Simulation summary

Calculations on Fe3InCd2 (P4/mmm) with DFT (PBEsol) yield a bulk modulus of 115 GPa.
With SevenNet-0 (machine-learned potential), we obtain for Si (P43212) a bulk modulus of 47 GPa. As measured, Si (Fd-3m) has a bulk modulus of 99 GPa (experimental reference value).
Calculations on Ga5As4Sb (R-3m) with PET-OMAD-S (machine-learned potential) yield a bulk modulus of 70 GPa.
With DFT (r2SCAN), we obtain for tetragonal ordered Pt3In0.5Al0.5 (P4/mmm, No. 123) a bulk modulus of 232 GPa.
Calculations on LuCuO2 (R-3m) with DFT (PBEsol) yield a bulk modulus of 134 GPa.
Calculations on trigonal NbSi2C3 (P3m1, No. 156) with SevenNet-0 (machine-learned potential) yield a bulk modulus of 207 GPa.
Calculations on Cd2HfZrN4 (Imma) (Imma order with 62% unlike pairs) with PET-OMAD-S (machine-learned potential) yield a bulk modulus of 198 GPa.
With PET-OMat-S (machine-learned potential), we obtain for orthorhombic Ba2Mg6Si2Ge (Imm2, No. 44) a bulk modulus of 40 GPa.
Calculations on tetragonal Sc5HfAg4 (P4/mmm, No. 123) with DFT (r2SCAN) yield a bulk modulus of 86 GPa.
With DFT (PBEsol), we obtain for NaAlS2 (P-3m1) a bulk modulus of 63 GPa.
Calculations on monoclinic C5H4I2OS2 (C2/c, No. 15) with HSE06+D3(BJ) yield a bulk modulus of 12 GPa.
With MACE-MPA-0 (machine-learned potential), we obtain for trigonal CrIrGa (P3m1, No. 156) a bulk modulus of 170 GPa.
Calculations on tetragonal AuAg4 (I4/mmm, No. 139) with DFT (PBEsol) yield a bulk modulus of 130 GPa.
With SevenNet-l3i5 (machine-learned potential), we obtain for CaLaZn (I4mm) a bulk modulus of 22 GPa.
Calculations on tetragonal Mn2CrSi (I4/mmm, No. 139) with SevenNet-l3i5 (machine-learned potential) (remark: doubtful: it relaxed to a cell whose proportions differ from the given one's by over 8%) yield a bulk modulus of 257 GPa.
With DFT (r2SCAN), we obtain for rhombohedral Cd6Au (R-3, No. 148) a bulk modulus of 52 GPa.
Calculations on MnPtNi4 (C2/m) with MACE-MPA-0 (machine-learned potential) yield a bulk modulus of 191 GPa.
With DFT (PBEsol), we obtain for monoclinic La3Ru2Al3 (C2/m, No. 12) a bulk modulus of 72 GPa.
Calculations on tetragonal ordered MnGa0.2Al0.8 (P4/mmm, No. 123) with DFT (r2SCAN) (remark: doubtful: the cell is unstable against strain in DFT) yield a bulk modulus of 105 GPa.
Calculations on Mg5AgIn (P4/mmm) with GAM yield a bulk modulus of 41 GPa.
Calculations on rhombohedral Gd2Rh3Al (R-3m, No. 166) with hybrid DFT (HSE06) yield a bulk modulus of 131 GPa.
Calculations on monoclinic La4PTe2Se (P2/m, No. 10) (on the lattice of La4PTe2S) with DFT (PBEsol) yield a bulk modulus of 77 GPa.
Calculations on cubic Ba2CdWO6 (Fm-3m, No. 225) (on the lattice of Ba2ZnWO6) with DFT (r2SCAN) yield a bulk modulus of 205 GPa.
With DFT (PBEsol), we obtain for tetragonal Fe6GaCd (P4/mmm, No. 123) (on the lattice of Fe6GaIn) a bulk modulus of 166 GPa.